| crystal | space group | system | functional | result | measured |
|---|---|---|---|---|---|
| ordered Sc0.5Al0.5N | R3m | Al(i)×, 28-atom cell | HSEsol | theoretical maximum bandgap in the neighbourhood of the Fermi energy 2.585 eV; theoretical energy of the lowest unoccupied state relative to the highest occupied state 0.738 eV; cell spin magnetic moment 1 Bohr magnetons; highest spin magnetic moment among all atomic sites 0.215 Bohr magnetons | - |
| ordered Ge0.125Si0.875 | C2/m | - | optB88-vdW | theoretical maximum bandgap in the neighbourhood of the Fermi energy 0.766 eV; theoretical energy of the lowest unoccupied state relative to the highest occupied state 0.766 eV | - |
| 2H-WS2 | P63/mmc | - | DFT-LDA | theoretical maximum bandgap in the neighbourhood of the Fermi energy 0.969 eV; theoretical energy of the lowest unoccupied state relative to the highest occupied state 0.969 eV | band gap 1.35 eV (indirect, bulk) |
| AlN | - | V(N)× in a sheet, 32-atom cell | HSE06@PBE | theoretical maximum bandgap in the neighbourhood of the Fermi energy 3.301 eV; theoretical energy of the lowest unoccupied state relative to the highest occupied state 0.697 eV; cell spin magnetic moment 1 Bohr magnetons; highest spin magnetic moment among all atomic sites 0.038 Bohr magnetons | - |